First-principles data

compound & space group & system & theory & result \\
\hline
NpO2F2 & R-3m & Mössbauer hyperfine parameters of 237Np & r2SCAN+rVV10 & Np isomer shift relative to NpAl2 -39 mm/s \\
La2In2Ga & C2/m & - & DFT (r2SCAN) & avg. Bader charge (La) 1.37 e; avg. Bader charge (In) -0.94 e; avg. Bader charge (Ga) -0.86 e \\
VWCrRh9 & R3m & - & DFT (r2SCAN) & E_f -0.3 eV per atom \\
LaNi2Zn5 & Immm & - & DFT (r2SCAN) & C44 25.1 GPa; C55 15.5 GPa; C66 50.5 GPa \\
Ca3MnBr2Cl6 & C2/m & - & r2SCAN+U+rVV10 & magnitude of the Br quadrupole coupling constant 67.9 MHz; frequency of the uppermost Br NQR line 38.8 MHz \\
C15H15Br2NO4 & P-1 & - & r2SCAN+rVV10 & volume 11 A^3/atom \\
Nb2Ni2Pt & P4/mbm & - & DFT (r2SCAN) & wavelength of the reflectance dip 620 nm; dip reflectance 50 % \\
Nb7Rh & R-3m & - & DFT (r2SCAN) & ⟨V_Bader⟩(Nb) 16.9 Å^3; ⟨V_Bader⟩(Rh) 20.5 Å^3 \\
Ba2Zn2As2O & C2/m & - & DFT (r2SCAN) & C44 30.6 GPa; C55 34.5 GPa; C66 30.3 GPa; C15 2.3 GPa; C25 11.2 GPa; C35 -0.7 GPa \\
Al17O21N3 & P1 & - & DFT (r2SCAN) & ⟨V_Bader⟩(Al) 3.4 Å^3; ⟨V_Bader⟩(O) 13.1 Å^3; ⟨V_Bader⟩(N) 14.7 Å^3 \\
B19 WIr & - & - & DFT (r2SCAN) & Re(ε) at 633 nm 10; absorptive part ε2 of the complex permittivity for 633 nm light 19 \\
AuInS & P2_1/c & - & DFT (r2SCAN) & r²SCAN energy gap without spin-orbit interaction 1.13 eV \\